First-principles data

intermetallic Mg5Zn4 (P63/mcm) by r2SCAN → plasma frequency 6.76 eV, √⟨v_F²⟩ 9.95 ×10⁵ m/s, product of resistivity and mean free path 11.4 ×10⁻¹⁶ Ω m², min. plasma freq. 6.64 eV, ħω_p (max) 7.01 eV, ρ × λ (best axis) 10.7 ×10⁻¹⁶ Ω m²
intermetallic La4MgRu2 (P1) by r2SCAN → plasma frequency 1.34 eV, √⟨v_F²⟩ 1.73 ×10⁵ m/s, product of resistivity and mean free path 51.4 ×10⁻¹⁶ Ω m², min. plasma freq. 1.22 eV, ħω_p (max) 1.48 eV, ρ × λ (best axis) 43.6 ×10⁻¹⁶ Ω m²
MnZrTiSe4 (Cm) by r2SCAN → plasma frequency 1.05 eV, √⟨v_F²⟩ 1.94 ×10⁵ m/s, product of resistivity and mean free path 97.2 ×10⁻¹⁶ Ω m², min. plasma freq. 0.75 eV, ħω_p (max) 1.17 eV, ρ × λ (best axis) 77.9 ×10⁻¹⁶ Ω m²
Sc3Rh2Si3 (scandium rhodium silicide) (Cmcm) by r2SCAN → plasma frequency 2.32 eV, √⟨v_F²⟩ 2.74 ×10⁵ m/s, product of resistivity and mean free path 26.7 ×10⁻¹⁶ Ω m², min. plasma freq. 1.77 eV, ħω_p (max) 2.89 eV, ρ × λ (best axis) 17.8 ×10⁻¹⁶ Ω m²